## tetragonal NaBTiO4(100) surface (I-4), 4.9 Å film
r2SCAN+D3(BJ)-ATM results
E_vac − E_VBM: 5.88 eV

## SrMg2I6, 2D sheet
SCAN results
E_vac − E_VBM: 6.84 eV

## MgCu2GeSe4 (I-42m), (100) surface, 14.3 Å film
r2SCAN results
E_vac − E_VBM: 5.95 eV

## orthorhombic In3NP2(110) surface (Cmc21), 7.7 Å film
r2SCAN results
E_vac − E_VBM: 5.51 eV

## trigonal Sc2CF2 (P-3m1), 2D sheet, 1 layer
LDA results
E_vac − E_VBM: 5.39 eV

## rhombohedral HfSeHBr (R3m), 2D sheet, 1 layer
rev-vdW-DF2 results
remark: doubtful
E_vac − E_VBM: 6.35 eV

## Bi2SSeI2, 2D sheet
HISS results
remark: doubtful
E_vac − E_VBM: 6.89 eV

## tetragonal SrScSn(100) surface (P4/nmm), 9.5 Å film
HSE06 results
E_vac − E_VBM: 3.04 eV

## orthorhombic Ag2GeS2Se(100) surface (Cmc21), 11.8 Å film
HSE12s results
E_vac − E_VBM: 6.23 eV

## Cs3Au2Br (P4/mmm), (110) surface, 8.9 Å film
PBEsol results
E_vac − E_VBM: 4.07 eV

## RbAuSe (Cmcm), (100) surface, 6.8 Å film
PBEsol results
E_vac − E_VBM: 4.53 eV

## orthorhombic NiTi2O5(001) surface (Cmcm), 14.8 Å film
HSE06 results
E_vac − E_VBM: 6.24 eV